Relaxed structures from a DFT study of a Ga vacancy near the interface of pseudomorphic In0.5Ga0.5As on InP(001)

They can include metastable forms and reference structures, such as a clean host or a free molecule. Learned potentials proposed many of the starting structures, and made any amorphous part.

A periodic cell (As56Ga23In72P40, charge -2, net moment 1 μB), relaxed in r2SCAN:
191
Lattice="11.8138 0 0 0 11.8138 0 0 0 35.5036" pbc="T T T"
As 4.376 1.569 0.764
As 10.283 1.569 0.764
As 1.534 4.338 0.767
As 7.44 4.34 0.762
As 4.376 7.476 0.765
As 10.283 7.476 0.765
As 1.533 10.246 0.762
As 7.44 10.244 0.767
In 0.003 -0.001 2.209
In 5.908 -0.001 2.213
Ga 2.957 2.951 2.244
Ga 8.863 2.954 2.241
In 0.002 5.906 2.213
In 5.91 5.906 2.21
Ga 2.955 8.86 2.241
Ga 8.863 8.857 2.244
As 1.609 1.454 3.691
As 7.515 1.46 3.689
As 4.312 4.44 3.69
As 10.217 4.439 3.693
As 1.609 7.365 3.691
As 7.515 7.361 3.692
As 4.309 10.347 3.692
As 10.218 10.348 3.689
In 0.008 2.944 5.154
In 5.912 2.946 5.155
Ga 2.958 5.898 5.172
Ga 8.866 5.898 5.178
In 0.004 8.852 5.154
In 5.912 8.853 5.153
Ga 2.959 11.805 5.179
Ga 8.865 11.807 5.169
As 4.327 1.464 6.63
As 10.239 1.456 6.623
As 1.599 4.422 6.625
As 7.505 4.418 6.631
As 4.328 7.366 6.625
As 10.234 7.369 6.629
As 1.594 10.327 6.63
As 7.503 10.332 6.62
Ga 2.961 2.941 8.096
Ga 8.878 2.933 8.091
In 0.007 5.889 8.116
In 5.915 5.892 8.121
Ga 2.96 8.841 8.09
Ga 8.864 8.85 8.09
In 0.006 11.796 8.128
In 5.917 11.799 8.115
As 1.605 1.476 9.568
As 7.528 1.46 9.561
As 4.324 4.398 9.572
As 10.232 4.396 9.567
As 1.605 7.374 9.565
As 7.517 7.381 9.564
As 4.319 10.304 9.557
As 10.229 10.297 9.577
Ga 2.958 5.884 11.035
Ga 8.869 5.884 11.03
In 5.909 8.835 11.049
Ga 2.962 11.79 11.025
Ga 8.878 11.789 11.043
In 0.011 2.935 11.072
In 5.936 2.926 11.05
In 0.002 8.817 11.073
As 4.35 1.424 12.482
As 10.231 1.438 12.517
As 1.605 4.431 12.518
As 7.513 4.427 12.505
As 4.327 7.341 12.505
As 10.251 7.298 12.53
As 1.589 10.332 12.497
As 7.501 10.319 12.506
Ga 2.985 2.915 13.934
Ga 2.946 8.832 13.94
Ga 8.842 8.784 13.932
In 0.038 0.006 14.028
Ga 8.885 2.956 13.973
In 5.909 5.866 14.014
In 5.903 11.771 14.021
In 11.812 5.818 14.096
As 1.621 1.536 15.429
As 7.519 1.478 15.429
As 4.32 4.37 15.449
As 1.607 7.403 15.447
As 10.224 10.23 15.4
As 4.293 10.264 15.443
As 10.284 4.246 15.545
As 7.531 7.336 15.457
Ga 2.896 11.789 16.845
As 9.05 0.014 16.932
Ga 8.899 5.796 16.889
Ga 2.948 5.879 16.886
In 5.911 8.813 16.919
In 5.943 2.937 16.963
In 0.036 8.87 16.979
In 11.663 2.529 17.211
As 4.335 1.373 18.328
As 1.484 4.468 18.261
As 10.272 7.269 18.343
As 7.475 10.422 18.295
As 7.61 4.344 18.439
As 4.363 7.284 18.372
As 1.341 10.646 18.405
In 11.326 0.65 19.631
In 2.854 8.954 19.84
In 5.917 0.032 19.912
In 2.918 2.993 19.877
In 5.979 5.849 19.917
In 0.026 5.869 19.916
In 8.91 8.891 19.91
In 9.149 2.621 19.976
P 1.389 1.526 21.311
P 4.414 10.336 21.348
P 10.391 10.47 21.26
P 7.33 1.5 21.435
P 4.431 4.431 21.38
P 10.337 4.44 21.416
P 1.447 7.437 21.365
P 7.376 7.428 21.373
In 2.886 0.036 22.756
In 2.943 5.948 22.813
In 8.854 5.937 22.837
In 5.879 8.877 22.847
In 11.767 8.943 22.791
In 8.844 11.784 22.811
In 0.025 2.997 22.872
In 5.864 2.969 22.891
P 4.364 1.474 24.325
P 10.318 1.486 24.309
P 1.489 4.482 24.349
P 7.374 4.457 24.336
P 4.413 7.4 24.335
P 10.326 7.435 24.316
P 7.363 10.346 24.337
P 1.46 10.368 24.307
In 5.875 0.019 25.782
In 11.794 0.024 25.781
In 2.934 2.974 25.811
In 8.854 2.961 25.786
In 5.895 5.924 25.803
In 11.797 5.951 25.787
In 2.928 8.89 25.784
In 8.843 8.877 25.804
P 1.453 1.491 27.289
P 7.363 1.489 27.275
P 4.421 4.447 27.294
P 10.328 4.452 27.273
P 1.464 7.41 27.288
P 7.37 7.397 27.294
P 4.413 10.353 27.284
P 10.327 10.359 27.285
In 2.938 0.017 28.756
In 8.845 0.019 28.752
In 5.9 2.967 28.756
In 11.795 2.974 28.753
In 2.94 5.927 28.757
In 8.851 5.917 28.757
In 5.891 8.878 28.755
In 11.801 8.882 28.757
P 4.417 1.496 30.241
P 10.319 1.499 30.243
P 1.472 4.436 30.24
P 7.383 4.432 30.246
P 4.416 7.405 30.245
P 10.324 7.403 30.241
P 1.473 10.344 30.247
P 7.38 10.343 30.24
In 5.899 0.011 31.697
In 11.802 0.014 31.698
In 2.945 2.965 31.734
In 8.852 2.963 31.742
In 5.899 5.917 31.698
In 11.806 5.918 31.698
In 2.945 8.872 31.74
In 8.851 8.871 31.734
P 1.466 1.463 33.2
P 7.372 1.459 33.204
P 4.431 4.46 33.201
P 10.34 4.461 33.203
P 1.466 7.367 33.203
P 7.374 7.368 33.2
P 4.433 10.367 33.203
P 10.337 10.367 33.201
In 2.949 0.007 34.708
In 8.856 0.004 34.712
In 5.902 2.959 34.658
In 11.811 2.96 34.659
In 2.95 5.911 34.711
In 8.856 5.914 34.709
In 5.904 8.866 34.658
In 11.809 8.867 34.657

A periodic cell (As56Ga23In72P40, charge -1), relaxed in r2SCAN:
191
Lattice="11.8138 0 0 0 11.8138 0 0 0 35.5036" pbc="T T T"
As 4.373 1.57 0.765
As 10.28 1.57 0.766
As 1.532 4.337 0.765
As 7.439 4.337 0.765
As 4.374 7.477 0.765
As 10.28 7.477 0.765
As 1.532 10.244 0.765
As 7.439 10.244 0.766
In -0.001 0 2.208
In 5.906 0.001 2.208
Ga 2.952 2.953 2.242
Ga 8.86 2.954 2.243
In 5.907 5.908 2.208
In 11.812 5.907 2.208
Ga 2.953 8.861 2.242
Ga 8.86 8.861 2.243
As 1.601 1.46 3.689
As 7.509 1.46 3.689
As 4.304 4.447 3.687
As 10.211 4.447 3.689
As 1.601 7.368 3.687
As 7.509 7.367 3.689
As 4.304 10.355 3.689
As 10.21 10.354 3.689
In 5.906 2.954 5.146
In 11.811 2.952 5.147
In 0 8.861 5.146
In 5.908 8.863 5.147
Ga 2.953 0 5.173
Ga 8.86 0 5.173
Ga 2.953 5.907 5.169
Ga 8.86 5.907 5.173
As 4.318 1.477 6.623
As 10.225 1.474 6.624
As 1.587 4.431 6.619
As 7.494 4.429 6.622
As 4.318 7.383 6.619
As 10.225 7.385 6.622
As 1.587 10.337 6.622
As 7.495 10.341 6.624
In 5.906 0.003 8.112
Ga 2.951 2.955 8.086
Ga 8.857 2.95 8.09
In 0 5.907 8.105
In 5.906 5.908 8.105
Ga 2.954 8.86 8.086
Ga 8.862 8.864 8.09
In 0 11.812 8.112
As 1.597 1.488 9.557
As 7.501 1.486 9.564
As 4.308 4.424 9.556
As 10.221 4.417 9.552
As 1.597 7.391 9.556
As 7.498 7.398 9.552
As 4.309 10.327 9.558
As 10.218 10.329 9.564
Ga 2.953 0 11.029
Ga 8.86 0.001 11.04
In 11.81 2.947 11.049
Ga 2.953 5.907 11.03
Ga 8.86 5.907 11.009
In 5.91 8.868 11.049
In 5.9 2.956 11.051
In 0.006 8.859 11.051
As 4.317 1.458 12.502
As 10.225 1.467 12.497
As 1.589 4.444 12.496
As 7.484 4.467 12.481
As 10.236 7.348 12.481
As 4.317 7.371 12.496
As 7.495 10.348 12.497
As 1.588 10.357 12.502
Ga 8.813 2.943 13.948
Ga 8.906 8.872 13.948
In 5.958 0.042 14.037
Ga 2.937 2.936 13.957
In 5.914 5.924 14.016
In 11.805 5.891 14.016
Ga 2.969 8.879 13.957
In 11.761 11.774 14.038
As 1.563 1.511 15.432
As 4.313 4.391 15.423
As 10.215 4.376 15.427
As 1.593 7.424 15.423
As 7.504 7.439 15.427
As 4.343 10.304 15.432
As 7.609 1.457 15.464
As 10.11 10.359 15.465
Ga 2.953 0.001 16.83
Ga 8.86 5.908 16.835
In 5.964 2.909 16.912
Ga 2.953 5.908 16.89
In 11.756 8.906 16.912
In 11.719 2.866 17.024
In 6.001 8.95 17.023
As 10.071 1.186 18.148
As 7.649 10.629 18.146
As 4.393 1.353 18.326
As 1.521 4.508 18.318
As 7.472 4.511 18.338
As 4.386 7.307 18.317
As 10.248 7.304 18.338
As 1.513 10.462 18.326
In 8.969 2.87 19.826
In 8.752 8.946 19.826
In 11.723 0.106 19.871
In 2.963 2.941 19.879
In 5.913 5.902 19.932
In 11.807 5.914 19.932
In 2.944 8.874 19.879
In 5.998 11.71 19.871
P 7.382 1.495 21.346
P 10.338 10.321 21.346
P 1.466 1.493 21.374
P 4.439 4.403 21.382
P 10.34 4.406 21.38
P 1.468 7.412 21.382
P 7.381 7.409 21.379
P 4.441 10.322 21.373
In 2.953 0 22.827
In 8.86 0.001 22.809
In 2.953 5.907 22.837
In 8.86 5.907 22.829
In 5.924 2.934 22.857
In 0.006 2.958 22.87
In 5.9 8.857 22.869
In 11.796 8.881 22.857
P 4.427 1.47 24.331
P 10.331 1.468 24.328
P 1.484 4.44 24.341
P 7.389 4.434 24.331
P 4.423 7.375 24.341
P 10.332 7.381 24.331
P 1.48 10.345 24.331
P 7.389 10.347 24.328
In 11.812 0.003 25.803
In 2.958 2.952 25.807
In 8.863 2.952 25.802
In 5.909 5.902 25.806
In 11.811 5.913 25.806
In 2.949 8.862 25.807
In 8.857 8.863 25.802
In 5.908 11.812 25.803
P 1.475 1.477 27.289
P 7.383 1.476 27.288
P 4.433 4.43 27.293
P 10.338 4.431 27.289
P 1.474 7.385 27.293
P 7.382 7.383 27.289
P 4.431 10.338 27.289
P 10.337 10.338 27.288
In 2.953 0 28.764
In 8.86 0 28.764
In 0 2.954 28.762
In 5.909 2.952 28.764
In 2.953 5.907 28.766
In 8.86 5.907 28.764
In 5.906 8.86 28.762
In 11.811 8.863 28.764
P 4.425 1.484 30.247
P 10.331 1.486 30.245
P 1.482 4.422 30.247
P 7.389 4.423 30.247
P 4.424 7.392 30.247
P 10.33 7.392 30.247
P 1.482 10.33 30.247
P 7.389 10.329 30.245
In -0.001 0.001 31.702
In 5.907 0 31.702
In 2.953 2.953 31.743
In 8.861 2.954 31.743
In -0.001 5.907 31.702
In 5.907 5.907 31.702
In 2.953 8.861 31.743
In 8.859 8.861 31.743
P 1.47 1.454 33.204
P 7.377 1.453 33.204
P 4.436 4.454 33.205
P 10.343 4.454 33.205
P 1.47 7.361 33.205
P 7.377 7.36 33.205
P 4.436 10.361 33.204
P 10.342 10.361 33.204
In 2.953 0 34.712
In 8.86 0 34.712
In -0.001 2.953 34.659
In 5.907 2.953 34.659
In 2.953 5.907 34.712
In 8.86 5.907 34.712
In -0.001 8.861 34.66
In 5.907 8.861 34.659

A periodic cell (As56Ga23In72P40, net moment 1 μB), relaxed in r2SCAN:
191
Lattice="11.8138 0 0 0 11.8138 0 0 0 35.5036" pbc="T T T"
As 4.375 1.571 0.768
As 10.281 1.571 0.767
As 1.533 4.338 0.768
As 7.44 4.338 0.768
As 4.374 7.478 0.767
As 10.281 7.478 0.767
As 1.533 10.245 0.768
As 7.44 10.245 0.768
In 0 0.001 2.207
In 5.908 0.001 2.208
Ga 2.953 2.954 2.242
Ga 8.861 2.954 2.242
In 0 5.907 2.207
In 5.907 5.908 2.207
Ga 2.954 8.861 2.242
Ga 8.861 8.861 2.242
As 1.602 1.46 3.694
As 7.51 1.461 3.695
As 4.305 4.449 3.694
As 10.212 4.448 3.693
As 1.603 7.367 3.694
As 7.509 7.367 3.693
As 4.306 10.355 3.694
As 10.211 10.355 3.694
In 5.907 2.954 5.146
In 11.812 2.952 5.147
In 0 8.861 5.146
In 5.909 8.863 5.147
Ga 2.954 0.001 5.173
Ga 8.86 0 5.175
Ga 2.953 5.908 5.174
Ga 8.861 5.908 5.173
As 4.319 1.478 6.629
As 10.227 1.477 6.634
As 1.588 4.43 6.63
As 7.496 4.43 6.629
As 4.319 7.386 6.63
As 10.225 7.386 6.629
As 1.589 10.338 6.629
As 7.494 10.339 6.633
In 5.905 0.004 8.112
Ga 2.953 2.952 8.091
Ga 8.856 2.951 8.093
In 5.909 5.908 8.106
In 11.811 5.907 8.107
Ga 2.953 8.863 8.091
Ga 8.863 8.864 8.093
In 0.002 11.811 8.113
As 1.602 1.484 9.571
As 7.503 1.484 9.57
As 4.312 4.423 9.564
As 10.218 4.422 9.564
As 1.594 7.393 9.564
As 7.501 7.395 9.564
As 4.306 10.331 9.57
As 10.217 10.332 9.57
Ga 2.954 0 11.046
Ga 8.86 0.002 11.043
In 11.81 2.947 11.048
Ga 2.953 5.907 11.027
Ga 8.859 5.908 11.025
In 5.909 8.868 11.048
In 5.905 2.952 11.051
In 0 8.863 11.051
As 4.331 1.459 12.517
As 10.221 1.469 12.505
As 1.591 4.442 12.493
As 7.486 4.456 12.496
As 4.315 7.374 12.494
As 10.231 7.363 12.497
As 7.497 10.349 12.505
As 1.577 10.356 12.517
Ga 2.941 2.941 13.951
Ga 8.835 2.949 13.965
In 5.907 5.922 14.006
In 11.811 5.896 14.004
Ga 2.966 8.875 13.953
Ga 8.879 8.868 13.966
In 11.762 11.794 14.049
In 5.959 0.023 14.052
As 1.571 1.518 15.433
As 4.306 4.398 15.415
As 10.226 4.389 15.429
As 1.598 7.418 15.416
As 7.491 7.431 15.432
As 4.337 10.299 15.435
As 7.603 1.47 15.482
As 10.121 10.347 15.478
Ga 2.953 0.002 16.831
Ga 8.859 5.909 16.839
In 5.947 2.928 16.905
Ga 2.952 5.908 16.877
In 11.771 8.889 16.906
In 11.734 2.882 17.019
In 5.988 8.94 17.029
As 10.077 1.208 18.127
As 7.655 10.619 18.118
As 4.391 1.36 18.318
As 1.53 4.515 18.316
As 7.461 4.52 18.332
As 4.374 7.301 18.317
As 10.255 7.298 18.333
As 1.517 10.456 18.317
In 8.948 2.88 19.817
In 8.763 8.939 19.815
In 11.724 0.084 19.858
In 2.961 2.94 19.88
In 5.908 5.907 19.937
In 11.808 5.909 19.934
In 2.944 8.873 19.883
In 6 11.724 19.853
P 7.386 1.49 21.335
P 10.33 10.323 21.335
P 1.454 1.491 21.355
P 4.436 4.403 21.376
P 10.338 4.399 21.367
P 1.467 7.411 21.376
P 7.38 7.415 21.367
P 4.452 10.324 21.355
In 8.859 0 22.813
In 2.952 5.907 22.838
In 8.858 5.906 22.822
In 2.953 11.812 22.814
In 5.921 2.934 22.853
In 0.003 2.954 22.868
In 5.902 8.86 22.868
In 11.795 8.879 22.854
P 4.423 1.468 24.318
P 10.33 1.467 24.322
P 1.481 4.438 24.332
P 7.389 4.431 24.319
P 4.423 7.376 24.331
P 10.329 7.381 24.319
P 1.48 10.346 24.317
P 7.388 10.347 24.323
In -0.001 0.001 25.801
In 2.957 2.951 25.804
In 8.862 2.951 25.801
In 5.908 5.9 25.803
In 11.81 5.913 25.804
In 2.947 8.862 25.803
In 8.856 8.861 25.801
In 5.904 11.812 25.801
P 1.475 1.476 27.283
P 7.38 1.476 27.281
P 4.432 4.429 27.285
P 10.337 4.431 27.282
P 1.473 7.385 27.285
P 7.381 7.381 27.282
P 4.429 10.337 27.282
P 10.338 10.337 27.281
In 2.952 0 28.764
In 8.859 0 28.761
In 0 2.954 28.76
In 5.908 2.952 28.763
In 2.953 5.907 28.763
In 8.86 5.907 28.763
In 5.905 8.859 28.759
In 11.811 8.862 28.763
P 4.424 1.484 30.243
P 10.331 1.485 30.241
P 1.482 4.422 30.242
P 7.389 4.422 30.243
P 4.424 7.392 30.242
P 10.33 7.392 30.243
P 1.481 10.33 30.243
P 7.388 10.328 30.241
In -0.001 0.002 31.701
In 5.907 0 31.701
In 2.953 2.954 31.742
In 8.861 2.954 31.741
In 0 5.907 31.701
In 5.907 5.907 31.701
In 2.953 8.861 31.742
In 8.859 8.861 31.741
P 1.47 1.454 33.204
P 7.378 1.454 33.203
P 4.436 4.454 33.204
P 10.343 4.454 33.204
P 1.47 7.361 33.204
P 7.377 7.361 33.204
P 4.436 10.361 33.204
P 10.343 10.361 33.203
In 2.954 0.001 34.711
In 8.861 0.001 34.711
In 0 2.954 34.659
In 5.907 2.954 34.658
In 2.953 5.907 34.711
In 8.86 5.907 34.711
In 0 8.861 34.658
In 5.907 8.861 34.659

A periodic cell (As56Ga23In72P40, charge +1), relaxed in r2SCAN:
191
Lattice="11.8138 0 0 0 11.8138 0 0 0 35.5036" pbc="T T T"
As 4.367 1.56 0.771
As 10.273 1.56 0.769
As 1.525 4.327 0.772
As 7.431 4.327 0.772
As 4.366 7.466 0.771
As 10.273 7.468 0.771
As 1.525 10.233 0.772
As 7.432 10.234 0.771
In 0.003 0.002 2.21
In 5.91 0 2.211
Ga 2.955 2.953 2.246
Ga 8.862 2.953 2.245
In 0.003 5.908 2.21
In 5.909 5.909 2.212
Ga 2.955 8.859 2.247
Ga 8.861 8.861 2.247
As 1.605 1.464 3.7
As 7.514 1.462 3.698
As 4.307 4.452 3.698
As 10.215 4.452 3.698
As 1.605 7.368 3.699
As 7.51 7.373 3.702
As 4.309 10.358 3.699
As 10.213 10.361 3.697
In 5.92 2.967 5.144
In 0.011 8.876 5.144
Ga 2.965 0.011 5.175
Ga 8.872 0.014 5.179
In 0.013 2.97 5.151
Ga 2.963 5.918 5.178
Ga 8.872 5.92 5.175
In 5.92 8.878 5.157
As 4.334 1.495 6.632
As 10.239 1.499 6.64
As 1.601 4.446 6.644
As 7.507 4.445 6.633
As 4.328 7.401 6.638
As 10.238 7.405 6.633
As 1.6 10.35 6.633
As 7.512 10.358 6.646
In 0.024 0.025 8.106
In 5.928 0.035 8.114
Ga 2.981 2.975 8.092
Ga 8.88 2.985 8.093
In 0.02 5.942 8.109
In 5.927 5.93 8.106
Ga 2.969 8.884 8.093
Ga 8.886 8.885 8.096
As 1.633 1.501 9.572
As 7.522 1.529 9.583
As 4.335 4.451 9.579
As 10.23 4.471 9.576
As 1.615 7.422 9.586
As 7.521 7.421 9.57
As 4.333 10.355 9.569
As 10.252 10.357 9.58
Ga 2.995 0.025 11.035
Ga 8.884 0.033 11.012
In 0.042 3.003 11.008
Ga 2.983 5.941 11.031
Ga 8.879 5.962 11.039
In 5.926 8.887 11.042
In 5.946 3.015 11.068
In 0.042 8.906 11.074
As 4.37 1.49 12.516
As 10.265 1.512 12.464
As 1.618 4.479 12.501
As 4.35 7.401 12.525
As 10.234 7.438 12.536
As 7.516 10.389 12.495
As 7.507 4.537 12.553
As 1.666 10.373 12.55
In 0.075 0.099 13.95
Ga 3.005 2.997 13.921
Ga 8.944 3.034 13.887
In 0.035 5.961 13.976
Ga 3.042 8.882 14.012
Ga 8.839 8.917 13.973
In 5.926 11.806 14.016
In 5.938 6.022 14.09
As 1.672 1.546 15.421
As 7.589 1.56 15.377
As 4.345 4.418 15.442
As 10.235 4.471 15.416
As 1.611 7.452 15.449
As 10.26 10.422 15.4
As 7.49 7.587 15.581
As 4.443 10.291 15.563
Ga 3.001 0.007 16.84
Ga 8.851 5.954 16.844
In 5.935 2.945 16.942
In 0.042 3.003 16.854
Ga 2.969 5.924 16.86
In -0.001 8.909 16.948
As 8.76 11.773 16.882
In 6.105 9.106 17.374
As 10.284 1.383 18.226
As 4.463 1.28 18.345
As 1.552 4.525 18.35
As 7.456 4.544 18.336
As 4.387 7.297 18.338
As 10.21 7.354 18.343
As 1.581 10.438 18.341
In 5.986 11.41 19.751
In 2.959 2.864 19.883
In 8.793 2.876 19.857
In 5.836 5.846 19.945
In 11.749 5.883 19.94
In 2.914 8.78 19.911
In 8.612 8.834 19.86
In 11.758 11.741 19.896
P 7.314 1.302 21.233
P 1.411 1.441 21.344
P 10.295 4.331 21.347
P 10.218 10.259 21.293
P 4.396 4.33 21.388
P 1.413 7.347 21.393
P 7.293 7.326 21.42
P 4.4 10.235 21.387
In 5.876 2.806 22.804
In 8.825 5.822 22.843
In 11.719 8.807 22.843
In 2.905 11.762 22.818
In 8.813 11.768 22.824
In 11.779 2.903 22.872
In 2.911 5.842 22.852
In 5.844 8.8 22.923
P 4.383 1.398 24.314
P 10.29 1.415 24.311
P 7.335 4.325 24.281
P 1.438 4.379 24.333
P 10.277 7.317 24.321
P 1.413 10.287 24.29
P 7.355 10.296 24.329
P 4.37 7.306 24.351
In 2.925 2.898 25.807
In 8.822 2.896 25.806
In 5.875 5.819 25.794
In 11.775 5.861 25.813
In 2.891 8.813 25.803
In 8.818 8.809 25.817
In 5.87 11.758 25.816
In 11.774 11.762 25.802
P 1.44 1.424 27.274
P 7.345 1.427 27.284
P 4.398 4.372 27.285
P 10.298 4.381 27.276
P 1.432 7.337 27.287
P 7.341 7.316 27.268
P 4.383 10.285 27.274
P 10.304 10.288 27.28
In 5.881 2.909 28.774
In 11.786 2.912 28.761
In 2.927 5.866 28.766
In 8.831 5.864 28.768
In 5.871 8.809 28.753
In 11.781 8.823 28.774
In 2.923 11.773 28.768
In 8.832 11.771 28.769
P 4.396 1.444 30.243
P 10.305 1.448 30.239
P 1.454 4.384 30.238
P 7.362 4.385 30.244
P 4.396 7.352 30.241
P 10.3 7.353 30.242
P 1.454 10.293 30.245
P 7.356 10.284 30.232
In 2.934 2.925 31.746
In 8.843 2.925 31.747
In 5.888 5.879 31.707
In 11.795 5.878 31.704
In 2.935 8.832 31.747
In 8.837 8.832 31.745
In 5.888 11.78 31.703
In 11.794 11.788 31.707
P 1.453 1.429 33.206
P 7.359 1.426 33.202
P 4.418 4.428 33.204
P 10.326 4.429 33.205
P 1.452 7.335 33.205
P 7.358 7.336 33.206
P 4.418 10.335 33.205
P 10.323 10.335 33.202
In 5.899 2.938 34.662
In 11.806 2.94 34.663
In 2.945 5.892 34.715
In 8.852 5.893 34.716
In 5.898 8.846 34.664
In 11.804 8.847 34.662
In 2.946 11.799 34.716
In 8.852 11.799 34.715

A periodic cell (As56Ga23In72P40, charge +1), relaxed in r2SCAN:
191
Lattice="11.8138 0 0 0 11.8138 0 0 0 35.5036" pbc="T T T"
As 4.377 1.575 0.772
As 10.283 1.575 0.771
As 1.535 4.343 0.773
As 7.442 4.342 0.773
As 4.377 7.482 0.771
As 10.284 7.482 0.772
As 1.535 10.25 0.773
As 7.442 10.25 0.773
In 0.002 0.006 2.209
In 5.91 0.007 2.21
Ga 2.955 2.958 2.244
Ga 8.863 2.958 2.243
In 0.003 5.913 2.209
In 5.909 5.913 2.208
Ga 2.956 8.865 2.243
Ga 8.863 8.865 2.243
As 1.605 1.466 3.702
As 7.515 1.466 3.704
As 4.308 4.454 3.7
As 10.216 4.453 3.7
As 1.607 7.373 3.702
As 7.512 7.373 3.701
As 4.309 10.36 3.7
As 10.215 10.361 3.702
In 5.909 2.961 5.15
In 0.003 8.866 5.15
Ga 2.956 0.005 5.175
Ga 8.863 0.004 5.18
In 0 2.958 5.151
Ga 2.957 5.912 5.178
Ga 8.863 5.912 5.175
In 5.912 8.869 5.15
As 4.322 1.483 6.636
As 10.232 1.484 6.644
As 1.593 4.434 6.641
As 7.501 4.436 6.639
As 4.323 7.392 6.639
As 10.228 7.391 6.636
As 1.594 10.342 6.639
As 7.498 10.343 6.644
In 0.005 0.001 8.118
In 5.907 0.009 8.116
Ga 2.956 2.953 8.097
Ga 8.858 2.955 8.099
In -0.001 5.911 8.111
In 5.912 5.913 8.112
Ga 2.957 8.867 8.097
Ga 8.867 8.867 8.098
As 1.61 1.485 9.582
As 7.507 1.487 9.578
As 4.316 4.427 9.571
As 10.221 4.429 9.574
As 1.599 7.396 9.572
As 7.507 7.399 9.575
As 4.311 10.337 9.579
As 10.222 10.337 9.576
Ga 8.864 0.004 11.046
In 11.811 2.948 11.049
Ga 2.955 5.908 11.029
Ga 8.86 5.912 11.037
In 5.908 2.954 11.055
In 0.001 8.866 11.055
In 5.912 8.871 11.053
Ga 2.959 11.813 11.057
As 4.339 1.462 12.526
As 10.226 1.469 12.507
As 1.594 4.442 12.492
As 7.491 4.454 12.504
As 4.319 7.376 12.495
As 10.233 7.373 12.506
As 1.582 10.354 12.523
As 7.505 10.353 12.511
Ga 2.941 2.941 13.949
Ga 8.837 2.942 13.97
In 0 5.897 13.998
In 5.906 5.92 14.005
Ga 2.969 8.87 13.954
Ga 8.883 8.878 13.979
In 5.969 0.025 14.062
In 11.757 11.785 14.051
As 1.571 1.514 15.423
As 4.307 4.397 15.411
As 10.228 4.392 15.421
As 1.6 7.414 15.411
As 7.494 7.431 15.431
As 4.34 10.301 15.434
As 7.636 1.45 15.501
As 10.106 10.372 15.5
Ga 2.951 0.003 16.828
Ga 8.86 5.907 16.835
In 5.951 2.917 16.887
Ga 2.951 5.902 16.871
In 11.769 8.888 16.89
In 11.735 2.882 17
In 5.985 8.937 17.028
As 10.079 1.216 18.125
As 7.662 10.621 18.106
As 4.393 1.358 18.308
As 1.529 4.508 18.311
As 7.455 4.518 18.319
As 4.37 7.296 18.309
As 10.257 7.299 18.322
As 1.518 10.447 18.307
In 8.927 2.881 19.814
In 8.755 8.931 19.809
In 5.989 11.712 19.847
In 11.723 0.059 19.852
In 2.959 2.934 19.876
In 5.901 5.901 19.931
In 11.803 5.904 19.928
In 2.941 8.864 19.879
P 1.446 1.486 21.34
P 7.379 1.48 21.325
P 4.444 10.318 21.348
P 10.323 10.314 21.328
P 4.432 4.397 21.369
P 10.333 4.393 21.355
P 1.463 7.404 21.368
P 7.375 7.409 21.358
In 5.914 2.927 22.85
In 2.947 5.901 22.837
In 8.852 5.901 22.818
In 2.944 11.807 22.809
In 8.855 11.81 22.811
In 11.809 2.947 22.862
In 5.896 8.854 22.864
In 11.792 8.87 22.851
P 4.416 1.462 24.31
P 10.326 1.462 24.316
P 1.474 4.431 24.323
P 7.384 4.425 24.311
P 4.419 7.371 24.325
P 10.324 7.374 24.312
P 1.474 10.341 24.31
P 7.383 10.342 24.315
In 2.951 2.947 25.802
In 8.858 2.948 25.799
In 5.904 5.895 25.801
In 11.806 5.907 25.802
In 2.943 8.858 25.801
In 8.851 8.857 25.798
In 5.899 11.807 25.797
In 11.809 11.811 25.799
P 1.471 1.472 27.279
P 7.376 1.473 27.276
P 4.427 4.425 27.28
P 10.333 4.428 27.278
P 1.469 7.381 27.281
P 7.378 7.377 27.277
P 4.425 10.334 27.278
P 10.334 10.333 27.276
In 5.905 2.95 28.761
In 11.811 2.953 28.759
In 2.95 5.905 28.762
In 8.857 5.905 28.762
In 5.902 8.857 28.757
In 11.809 8.86 28.761
In 2.95 11.812 28.762
In 8.856 11.811 28.758
P 4.422 1.483 30.241
P 10.329 1.484 30.238
P 1.479 4.421 30.241
P 7.387 4.422 30.241
P 4.422 7.391 30.241
P 10.328 7.391 30.241
P 1.479 10.329 30.242
P 7.386 10.328 30.238
In 5.907 0.001 31.699
In 11.812 0.003 31.699
In 2.953 2.955 31.74
In 8.86 2.954 31.739
In 0 5.909 31.7
In 5.907 5.908 31.7
In 2.953 8.861 31.74
In 8.859 8.862 31.739
P 1.47 1.456 33.206
P 7.378 1.456 33.205
P 4.437 4.456 33.205
P 10.343 4.455 33.205
P 1.47 7.363 33.206
P 7.377 7.363 33.206
P 4.437 10.363 33.204
P 10.343 10.363 33.204
In 2.955 0.004 34.71
In 8.862 0.004 34.709
In 0.002 2.958 34.658
In 5.909 2.958 34.658
In 2.955 5.91 34.71
In 8.862 5.91 34.71
In 0.001 8.866 34.658
In 5.908 8.865 34.658
